- GeSe (germanium monoselenide), 2D slab, +1.6% uniaxial strain in its plane, at right angles to a shortest lattice vector: LAK (remark: doubtful) electron affinity 3.68 eV
- PbO (lead monoxide), 2D slab, +1.5% uniaxial strain in its plane, at right angles to a shortest lattice vector: DFT-PBEsol electron affinity 2.05 eV
- NiIBr, 2D slab, +4% biaxial strain in its plane: DFT-PBE (remark: doubtful) electron affinity 4.66 eV
- Ge2CO2, 2D slab, +3% biaxial strain in its plane: PBE+D3 electron affinity 6.27 eV
- ZrHfP2Br2, 2D slab: DFT-PBEsol (remark: doubtful) electron affinity 4.63 eV
- SnSSe, 2D slab: DFT-PBEsol (remark: doubtful) electron affinity 5.39 eV
- Hf2ZrS2Se4, sheet, +2.25% uniaxial strain in its plane, at right angles to a shortest lattice vector: DFT-PBEsol electron affinity 5.08 eV
- Sc2Se2Te, 2D slab: DFT-PBE (remark: doubtful) electron affinity 4.96 eV